Simulation summary

Within rMS-RPBEl, GeBiTe$_3$ (P$\bar{3}$1m) (remark: doubtful: it includes the strain energy of another functional's geometry) is found to have a formation energy of -0.2 eV/atom.